HSE06 ΔSCF on r2SCAN+rVV10 geometries gives an F atom (in F5W; bonded to W, and to 2 La of the surface) of the adsorbed product of the step O-H* + WF6 → O-WF5* + HF on hydroxylated hexagonal La2O3(0001), with 10.0 OH per nm² (coverage 0.83 per nm²) (remark: not checked against measurements; one of several forms of this termination; the surface is metastable, as it has a lower form; the product may have lower forms; a little less sure, as it converged slowly) a ΔBE(F 1s) vs. F bonded to W in WF$_6$(g) of -5.60 eV.

HSE06 ΔSCF on r2SCAN+rVV10 geometries predicts that an F atom (bonded to C, and to Hf of the surface; F-C 1.48 Å, F-surface Hf 2.35 Å) of intact adsorbed hexafluorobutadiene on bare monoclinic HfO2(001) (coverage 0.95 per nm²) (remark: not checked against measurements; the surface is metastable, as it has a lower form; at best metastable, as a reacted form is lower; a bond of the surface opens) has a F 1s core-level binding energy shift ΔE$_B$ referenced to F in the 1.31 Å F–C bond of the free C$_4$F$_6$ molecule of -2.40 eV.